DFT results

1. In-Ga-Zn oxide (amorphous, 1:2:1 metal atomic ratio), In atom (bonded to 6 O; 3.72 Å from the defect) at interstitial H (charge -1; as H on metal; nearest metals Zn at 1.7 Å, Ga at 1.9 Å, Ga at 2.5 Å, Ga at 2.8 Å and Zn at 3.1 Å): DFT-r2SCAN (remark: such values missed their lab check, which had only other elements; a learned potential made the glass; usually not the lowest form at this charge; includes a lasting rearrangement of the glass) C_Q (e²qQ/h) of ¹¹⁵In 295 MHz, quadrupole asymmetry parameter η 0.66
2. amorphous HfO2 film surface with an areal OH density of 6.7/nm², reaction ZrCl4 → ZrCl3* + Cl*, slab cell with a surface area of 1.19 nm²: ωB97M-V//r²SCAN+rVV10 (remark: r2SCAN+rVV10 missed its lab check on barriers; one patch of a glass that a learned potential made) ΔE‡ relative to the separated reactants -1.93 eV
3. 4H-SiC (P63mc), As on Si's site next to N on C's site, 4H polytype, charge 0, Cs symmetry: RPBE at r²SCAN's lattice average distance between the defect N atom and 3 neighboring Si atoms 1.764 Å
4. Kr + Lu system (two neutral atoms in free space), lowest electronic state found, positive when Lu carries the partial positive charge: scalar-relativistic r²SCAN electric dipole moment at an internuclear distance of 2.4 Å -3.86 D, electric dipole moment at an internuclear distance of 2.6 Å -2.82 D, electric dipole moment at an internuclear distance of 2.8 Å -2.34 D, electric dipole moment at an internuclear distance of 3 Å -1.89 D, electric dipole moment at an internuclear distance of 3.25 Å -1.35 D, electric dipole moment at an internuclear distance of 3.5 Å -0.92 D